Calculated properties

FeCo3S4 in I-42m by LDA (remark: doubtful: the cell and its end members may not have kept one structure) -> ΔH_mix relative to FeS (P4/nmm) and CoS (P4/nmm) -27.62 meV/atom